Simulation summary

According to r2SCAN meta-GGA, the Sb–Sc exchange defect in half-Heusler PtSbSc (charge: 0) has an energy to exchange two nearby atoms of 4.89 eV.
According to r2SCAN meta-GGA, the (100) surface of Mg2FeIr5B2 [P4/mbm] (ending in B over Ir) has a work function of 5.2 eV.
According to r²SCAN with HSE06 band edges, the N_S defect in AgPS4Zn [Pna21] (4a site, fractional coordinates 0.11, 0.75, 0.33, growth limit where the defect forms most readily) (remark: further charges may be stable) has a formation energy with Fermi level at valence band top (charge +2) of 3.00 eV, a formation energy with Fermi level at valence band top (charge +1) of 2.98 eV, a formation energy with Fermi level at valence band top (charge 0) of 2.75 eV and a formation energy with Fermi level at valence band top (charge -1) of 3.52 eV.
At the r²SCAN+rVV10 level, a random alloy of Pb0.489Ca0.511Se [Fm-3m] shows a mixing energy of 17.6 meV/atom, an interaction parameter of 0.141 eV per shared site, a density of 6.06 g/cm³ and a volume above Vegard's law of 0.8 %.